Calculated properties

With revPBE, we obtain for bct In a density of states within about 0.4 eV of the Fermi energy of 0.461 states/eV per atom. Calculations on Mn incorporated on the Co sublattice in intermetallic Fe$_{4}$Co in No. 166 (25% Mn) with MS2 yield a density of states within about 0.4 eV of the Fermi energy of 0.592 states/eV per atom, a spin polarization P close to the Fermi level of -3.06 %, a net spin magnetization integrated over the cell of 44.24 μB and a largest local spin magnetic moment μ$_{spin}$ of 2.631 μB. Calculations on Sb incorporated on the Se sublattice (next to 4 Ga and 2 In) in indium gallium selenide InGaSe$_{2}$ in No. 123 (1 in 16) with DFT (LDA) yield a density of states within about 0.4 eV of the Fermi energy of 0.398 states/eV per atom. With DFT-PBEsol, we obtain for N substituting for C in VNbC2 in P-6m2 (1 in 18) a density of states within about 0.4 eV of the Fermi energy of 0.791 states/eV per atom, a spin polarization P close to the Fermi level of 0.08 % and a largest local spin magnetic moment μ$_{spin}$ of 0.157 μB. Calculations on Bi incorporated on the Si sublattice (site 2 of 4) in titanium tantalum silicide TiTaSi$_{4}$ in No. 11 (12.5% Bi) with DFT (LDA) yield a density of states within about 0.4 eV of the Fermi energy of 0.481 states/eV per atom. Calculations on TaWCN in Pmm2 with DFT-r2SCAN yield a density of states within about 0.4 eV of the Fermi energy of 0.087 states/eV per atom. With DFT-PBEsol, we obtain for Sb incorporated on the S sublattice in rock-salt EuS in No. 225 (6.25% Sb) a density of states within about 0.4 eV of the Fermi energy of 0.872 states/eV per atom, a spin polarization P close to the Fermi level of 84.89 %, a net spin magnetization integrated over the cell of 110.5 μB and a largest local spin magnetic moment μ$_{spin}$ of 6.744 μB. Calculations on Cl incorporated on the B sublattice in titanium niobium boride TiNbB$_{4}$ in No. 191 (1 in 16) with DFT-PBE yield a density of states within about 0.4 eV of the Fermi energy of 0.316 states/eV per atom.